DFT results

When cubic Hf3SnO8 [Pm-3m, #221] is calculated with DFT-r2SCAN, the average volume per atom is 10.7 Å3/atom.
We ran r2SCAN+rVV10 on tetragonal PbSiC2 [P-4m2, #115] and found that its electron band mass is 0.28 m_e.
When HfTiN2 [C2/m] is calculated with PET-MAD-S 1.6 (machine-learned potential), the bulk modulus K is 230 GPa.
When a 2D sheet of germanium(II) selenide (ΔL/L0 = +1.6% along the in-plane direction orthogonal to a shortest lattice vector, other dimensions clamped) is calculated with DFT-PBE, the mean nearest-neighbour distance is 2.567 Å, the geometric thickness (center to center of the outermost atoms) is 1.434 Å, the minimum first-shell distance around Se is 2.567 Å and the largest Se–ligand distance in the first coordination shell is 2.582 Å.
We ran DFT-PBEsol on monoclinic GeSi2 [C2/m, #12] and found that its average volume per atom is 21.0 Å3/atom.
When tetragonal CeTi2Ga2Sb [P4mm, #99] (1 GPa) is calculated with DFT-PBE, the (V − V0)/V0 is -1.553 %.
When monoclinic HfSnS2Se2 [Pm, #6] is calculated with PBE+D3(BJ), the minimum first-shell distance around Hf is 2.496 Å and the largest Hf–ligand distance in the first coordination shell is 2.745 Å.
When tetragonal AgBS2 [I-42d, #122] is calculated with DFT-PBE, the average volume per atom is 16.4 Å3/atom.